Calculated properties

r2SCAN+DMFT at 600 K with a fixed double counting gives hexagonal FeCd (No. 191) a minimum of the magnetic-ion character at the VBM and at the CBM (DMFT, 0 if gapless or if the gap is set by a wide band) of 0.00 % and a site-averaged persistent magnetic moment μ_Fe in DMFT of 2.14 μB.
r2SCAN+U gives cubic perovskite RbVF₃ a calculated density of 4.37 g/cc and a decomposition energy (negative if stable) of -25 meV per atom.
r2SCAN predicts that a (213̄1)-oriented hexagonal CaIr₃B₂ surface (No. 191) has a surface energy of 2.18 J/m^2.
r2SCAN predicts that orthorhombic ScFe₆Ga₆ (No. 71) has a K_0 of 131 GPa.